formula  system  theory  remark  result
H-modified Al(111) (29.0 H nm⁻² added to the bare surface)  recoil ejection of Al from the surface, kick along the outward normal to the Al atom, which has 6 Al-H and 1 Al-Al bonds to the surface and lies 1.93 Å below the highest atom, 0.83 nm² cell at 0 K, one trajectory after a recoil of 6.317 eV, the departing fragment being the kicked atoms with any ligands that hung on them, less any that have broken away  r²SCAN molecular dynamics  -  m_sph of the departing fragment at t = 8.21 fs 0.00 μB; m_sph of the departing fragment at t = 17.69 fs 0.00 μB; m_sph of the departing fragment at t = 27.1 fs 0.00 μB; m_sph of the departing fragment at t = 37.51 fs 0.00 μB; m_sph of the departing fragment at t = 48.7 fs 0.00 μB; m_sph of the departing fragment at t = 65.25 fs 0.00 μB
amorphous SiO2 with 4.1 Si-CH3 per nm²  recoil ejection of Si(CH3) from the surface, kick along the outward normal to the group Si(CH3) as a whole, which has 3 Si-O bonds to the surface and whose Si lies 2.25 Å below the highest atom, 1.45 nm² cell at 0 K, one trajectory after a recoil of 30.63 eV, the departing fragment being the kicked atoms with any ligands that hung on them, less any that have broken away  r²SCAN molecular dynamics  a learned potential made the glass  m_sph of the departing fragment at t = 42.14 fs 0.45 μB
fluorinated m-HfO₂ (001) slab, 7.6 bridging F/nm², then 0.9/nm² O each exchanged for 2 F  recoil ejection of HfF from the surface, kick along the outward normal to the group HfF as a whole, which has 3 Hf-O and 3 Hf-F bonds to the surface and whose Hf lies 1.70 Å below the highest atom, 1.06 nm² cell at 0 K, one trajectory after a recoil of 16.03 eV, the departing fragment being the kicked atoms with any ligands that hung on them, less any that have broken away  r²SCAN molecular dynamics  may be off, as the trajectory didn't conserve energy well  m_sph of the departing fragment at t = 14.47 fs 0.00 μB; m_sph of the departing fragment at t = 26.7 fs 0.00 μB; m_sph of the departing fragment at t = 41.57 fs 0.00 μB; m_sph of the departing fragment at t = 59 fs 0.00 μB; m_sph of the departing fragment at t = 82.78 fs 0.00 μB; m_sph of the departing fragment at t = 107.59 fs 0.00 μB